Simulation summary

Formula  Symmetry  System  Functional  Remark  Result
bare rutile SnO2(110)  -  surface Sn atom (bonded to 5 O, and to Cl of the adsorbate; 1.3 Å below the adsorbate-free surface's top heavy atom) beside the adsorbed product of the step HfCl4 → HfCl3* + Cl*, coverage 0.78 per nm²  r²SCAN ΔSCF on r²SCAN+rVV10 geometries  its lab check passed, but had no case like this; the product may have lower forms  Sn 3d5/2 BE shift from the substrate signal 0.22 eV; Sn 3d5/2 initial-state shift vs. the substrate line 0.13 eV; Sn 3d5/2 XPS shift due to final-state effects, measured from the substrate's own peak 0.09 eV
BPSG dielectric containing three boron and two phosphorus atoms per 14 silicon atoms (represented by Si₂₈B₆P₄O₇₅)  -  reaction B-O + H2 → B-H + H-O of one molecule with one B-O bond, attack on the B of one BO3 unit, at a 1.36 Å bond selected for a low-lying product, leaving O shared by 1 B and 1 Si at an angle of 149°  PBE0-D3(BJ) on r²SCAN+rVV10 geometries  barely checked against measurements; the glass is a bond-switching model; probably about 0.2 eV too low, to judge by coupled cluster on molecules  energy of the transition state with respect to the separated reactants (free molecule and glass) 2.04 eV; ΔE‡ relative to the molecule's lowest minimum beside the bond 2.15 eV
pristine monoclinic ZrO₂(-111)  -  etch step PF3(g) → F (on 1 Zr) + PF2 (on 1 O and 2 Zr) (PF3 breaking its P-F bond), lateral cell size: 1.33 nm²  r²SCAN+rVV10  not checked against measurements; the path starts from an adduct; the saddle covers only a later part of the step; the saddle covers only part of the step  reverse barrier height 0.08 eV
N_O in amorphous In-Ga-Zn-O (In:Ga:Zn = 3:2:1)  -  oxygen site, original nearest neighbors: Ga 2.00 Å, In 2.15 Å, In 2.17 Å, In 2.23 Å  HISS  a learned potential made the glass; not checked against measurements, and a related check on crystals missed; one site in one model  E_c − ε(−/+) 1.15 eV; ε(−/+) − E_v 1.91 eV
Nb-doped In₂O₃ (Ia-3, 9.5×10²⁰ cm⁻³, 3.12% of In sites substituted)  -  neutral dopants periodically arranged on sites of symmetry 2 with 6-fold oxygen coordination, undoped lattice constants from r2SCAN, SOC omitted  LAK on r²SCAN geometries  not checked against measurements; another form is close in energy, and other methods may prefer it  spectral weight of the band crossing E_F after unfolding 59 %; Nb band character at E_F 22 %; Fermi-surface band character from the original atom on the dopant site, before substitution 1.7 %
CH₃CH(CH₃)NC(CH₃)NC(CH₃)CH₃ adsorbed on δ-Ni₂Si(100) (b < a < c setting) with Ni termination  -  -  rev-vdW-DF2  -  vibrational zero-point energy change accompanying adsorption 0.03 eV; q_Bader(ads) -0.30 e; ΔWF on adsorption, 1.57 nm² per adsorbate -0.98 eV; highest harmonic wavenumber of the adsorbate 3074 cm-1
wz-GaN with V_N at the 180° DW on (21-30)  -  IDB* with kinks 2.5 u.c. apart, migration step = shift of the existing kinks, q = +1, A_wall = 87 Å² per defect  HSE06 on r²SCAN+rVV10 geometries  not checked against measurements; uncorrected for its images' field, which can attract the wall  trapping energy of the defect at the domain wall, positive if attractive 0.284 eV; abs(ΔE) between the two domains 0.000 eV
niobium disilicide  P6₂22  vacancy-mediated Si self-diffusion jump, jump vector (0.32, -0.37, 0) in fractional coordinates, jump length 2.84 Å  RPBE  not checked against measurements  migration barrier 0.48 eV
amorphous indium gallium zinc oxide with an atomic ratio of In:Ga:Zn = 1:1:4  -  O atom (bonded to 4 Zn at 1.92 to 2.06 Å), defect-free quenched configuration #4  LAK on r²SCAN geometries  such values missed their lab check; a learned potential made the glass  ¹⁷O C_Q -2.06 MHz
rearrangement of adsorbed Ta(NH₂)F to adsorbed Ta(HF)(NH) on the N-terminated (10-11) surface of ε-TaN  -  -  harmonic transition-state theory on rev-vdW-DF2  this method missed its lab check on barriers  log10 of the forward rate constant in s⁻¹ at 200 °C -12.0; log10 of the forward rate constant in s⁻¹ at 300 °C -7.4; log10 of the forward rate constant in s⁻¹ at 400 °C -4.2; log10(k_rev/s⁻¹) at 300 °C 10.4
an isolated pair of neutral P and Hf atoms  -  lowest electronic state found, classical scattering by the repulsive part of the potential, by centre-of-mass energy  scalar-relativistic r²SCAN  not checked against measurements  cross section for momentum transfer at an energy of 100 eV 3.96 Å²; cross section for momentum transfer at an energy of 300 eV 2.44 Å²; cross section for momentum transfer at an energy of 1000 eV 1.27 Å²; cross section for momentum transfer at an energy of 3000 eV 0.650 Å²
o-HfO₂ (Pbcn)  -  lattice-matched to the polar phase's (001) plane under 0% biaxial strain, in its own preferred orientation by energy  r²SCAN+rVV10  not checked against measurements  relative energy with respect to the ferroelectric Pca2_1 film 83.0 meV per formula unit
second intermediate in the aqueous cleavage of the Si-Si bond of SiH2(OH)-SiH3 (a cluster model of silicon) by HF  -  3 further explicit waters, etchant at 1 mol/L, associative path; at this point: with the bond broken and a new group on the center  ωB97M-V/SMD//B3LYP-D4  -  IAO atomic charge at the Si centre 1.43 e; q_IAO(leaving Si) -0.18 e; Si-F Wiberg bond order (new bond) 0.58
gaseous RhCp(NCMe)  -  name: (acetonitrile)(cyclopentadienyl)rhodium  ωB97M-V//ωB97X-D3(BJ)  spin-contaminated  root-mean-square radius of the excess electron's orbital at the optimized anion geometry 2.3 angstrom
titanium(III) nitride  Fm-3m  A step, running along a close-packed direction and exposing a square microfacet, on N-terminated (111) terraces, single-height step on vicinal (335) with 9.5 Å wide terraces, no reconstruction, PBEsol lowest-energy edge at midpoint chemical potentials, minimum coordination number 3 at N, N-deficient by 0.33 atoms per repeat unit with respect to the bulk and terraces, at the N site with coordination number 5 within 2.53 Å  GGA-PBEsol  -  displacement u_⊥ from the bulk lattice site (normal to the vicinal plane, positive outwards) -0.11 angstrom; average change from bulk in the lengths of bonds to neighboring atoms -0.5 %
wurtzite-type AlN with zinc substituted on 8.33% and vanadium on 4.17% of the cation sites  -  zero pressure, single Al₄₂Zn₄V₂N₄₈ SQS realization, uniform (no nucleation or domain walls) switching through the layered hexagonal structure  LDA  the same calculation in r2SCAN+rVV10 missed its lab check; real films switch at far lower fields  E_c (intrinsic, max. path slope, forward) 25.5 MV/cm; intrinsic coercive field for backward switching, from the steepest slope of the energy path 25.3 MV/cm
gaseous Hf(NMe2)(OH)3  -  name: (dimethylamido)trihydroxohafnium  ωB97X-D3(BJ)  -  zero-point energy 3.215 eV
SiCl₂N(CH₃)₂ adsorbed on CsCl-type RuSi(110) with Ru/Si termination  -  -  RPBE//rev-vdW-DF2  the same calculation in rev-vdW-DF2 missed its lab check  formation energy w.r.t. CH₄(g), NH₃(g), SiH₄(g), HCl(g) and H₂(g) 0.18 eV
amorphous indium gallium zinc oxide with an atomic ratio of In:Ga:Zn = 2:2:1  -  In atom (bonded to 5 O; 3.08 Å from the defect) at interstitial H (charge -1; as H on metal; nearest metals In at 1.9 Å, In at 2.0 Å, Ga at 2.6 Å, Ga at 3.1 Å and In at 3.1 Å)  r²SCAN  not checked against measurements; a learned potential made the glass; usually not the lowest form at this charge; without the cell's charged background, about 0.2 eV higher per unit of positive charge; with the core hole its sign may differ  initial-state In 1s core-level shift (CLS) from the mean In binding energy in the defect-free film 0.14 eV; initial-state In 1s core-level binding energy shift relative to the same atom in the defect-free structure -0.10 eV
CH₃C/Ni(111)  -  periodic surface cell of 0.85 square nanometres  rev-vdW-DF2  -  work function at a coverage of 9.4 per nm² 3.20 eV; mean atoms-in-molecules (Bader) net charge per adsorbate at 9.4 per square nanometre -0.35 e; work function at a coverage of 10.6 per nm² 3.10 eV; mean atoms-in-molecules (Bader) net charge per adsorbate at 10.6 per square nanometre -0.35 e
sp²-bonded amorphous BN  -  reaction B-N + NH3 → B-NH2 + H-N of one molecule with one B-N bond, one bond chosen for a low-lying TS, d(B–N) = 1.48 Å, ∠B–N–B = 102° and 143° from this bond, 3 N on the attacked B, 3 B on the leaving N  transition-state theory on r²SCAN+rVV10  not checked against measurements; the glass is a bond-switching model; the highest of 2 saddles; rough, as the saddle's unstable mode wasn't resolved; no tunnelling or back reaction  log₁₀(k_0/s⁻¹) at 25 °C, with the zero-point term absorbed into the prefactor k_0 13.5; log10 rate coefficient (s⁻¹, molecule already at the bond, 400 °C) 11.6; base-10 logarithm of the per-bond reaction rate in s⁻¹ under equilibrium with the gas phase (p = 1 bar, T = 400 °C) 11.5; log₁₀(k_0/s⁻¹) at 400 °C, with the zero-point term absorbed into the prefactor k_0 13.3; log10 rate coefficient (s⁻¹, molecule already at the bond, 900 °C) 12.3; base-10 logarithm of the per-bond reaction rate in s⁻¹ under equilibrium with the gas phase (p = 1 bar, T = 900 °C) 9.1
amorphous Ga₂O₃ (a-Ga₂O₃)  -  Ga atom (neighbours O at 1.92, 1.96, 1.97, 2.09, 2.14 and 2.17 Å; nearest metal Ga at 3.08 Å; 4.97 Å from the defect) at interstitial H (charge 0; as a hydroxyl; nearest metals Ga at 2.4 Å, Ga at 2.6 Å, Ga at 2.6 Å, Ga at 3.2 Å and Ga at 3.2 Å)  LAK on r²SCAN geometries  a learned potential made the glass; this form is never the stable one in HSE06  site-projected s spin magnetisation (PAW sphere) 0.011 electrons; p component of the local spin magnetization in the PAW sphere 0.006 electrons; local d spin magnetization in the PAW sphere 0.001 electrons
amorphous Al2O3 with 7.2 OH per nm², carrying the product of O-H* + RuO4 → O-RuO3(OH)*  -  reaction RuO3(OH)* + H2 → (RuO3(OH)·H2)* (with its H-H bond parted), 1.11 nm² periodic slab model  r²SCAN+rVV10  not checked against measurements; one patch of a glass that a learned potential made; the slab has a lower form  reaction barrier from the adsorbed state 0.15 eV; saddle-point energy relative to the isolated reactants 0.04 eV; ΔE, separated reactants → adsorbed products -3.64 eV
RhSi  Pnma  stoichiometric crystal  RPBE + transition-state theory with r²SCAN vibrations  the same calculation in r2SCAN missed its lab check on diffusion in compounds; a lower path may exist  Arrhenius activation energy of the c-axis mass-transport diffusion coefficient of Rh (not the tracer coefficient) at 300 °C 4.83 eV; log10 D_Rh (cm²/s) at 100 °C, ∥ c, net transport, not tracer -62.3; log10 D_Rh (cm²/s) at 300 °C, ∥ c, net transport, not tracer -39.6; log10 D_Rh (cm²/s) at 400 °C, ∥ c, net transport, not tracer -33.3